Computed values

[HSE06 hybrid DFT] Ta₄WRe [P4/mmm]: theoretical Eg = 0.00 eV